According to vdW-DF-C09, VAgAl2(110) surface in P4/mmm, #123 (5.8 Å thin film) (remark: doubtful) has a density of states within about 0.2 eV of the Fermi level of 0.617 states/eV per atom, a spin polarisation near the Fermi level of -39.63 % and a largest spin moment on one atom of 1.329 μB.
At the rVV10 level, P(S) (site 4 of 4) in Hf2SnS4Se2 in P3m1, #156 (1 of 16 replaced) (remark: doubtful: the moment doesn't fit the electron count, so bands are partly filled on this k-mesh) shows a net spin moment of the cell of 0.569 μB and a largest spin moment on one atom of 0.108 μB.
At the DFT (PBEsol) level, IrPt3 in Pm-3m shows a density of states within about 0.2 eV of the Fermi level of 1.484 states/eV per atom and a mean Fermi velocity of 3.795 10⁵ m/s.
According to r2SCAN meta-GGA, As substituting for N (next to 2 Sc and 3 Y) in YSc2N3 in Cmcm (1 in 18) has a substitution energy of 3.38 eV.